the reaction Al(CH3)2Cl* → Al(CH3)2* + Cl* on Mo(111); rev-vdW-DF2 (remark: this method puts whole depositions too far uphill); reaction energy (each species adsorbed separately) -0.08 eV
bond scission of adsorbed RuHCl(CO)<sub>3</sub> that gives RuCl(CO)<sub>3</sub>* and H* on ruthenium (0001); optB88-vdW//rev-vdW-DF2 (remark: this method puts whole depositions too far uphill; a ligand is bound by another atom than usual); reaction energy (each species adsorbed separately) -0.58 eV
amorphous SiO<sub>2</sub> with a methylated surface, used as a model of SiOCH, having 2.8 Si-CH<sub>3</sub> and 1.4 OH per square nanometer, reaction [C8H18O3P]* + Ru(tmm)(CO)3 → [C8H18O3P]Ru(tmm)(CO)2* + CO (Ru(tmm)(CO)3 = tricarbonyl(trimethylenemethane)ruthenium) at a full inhibitor layer of octylphosphonic acid (bound by OctPO3H2 + OH* → PC8H18O3* + H2O; 0.7 per nm²), lateral cell area: 1.45 nm²; optB88-vdW//r2SCAN+rVV10 (remark: not checked against measurements; one patch of a glass that a learned potential made; the separated products may be too high; the slab may have a lower form); reaction energy (from the separated reactants to the separated products) 1.08 eV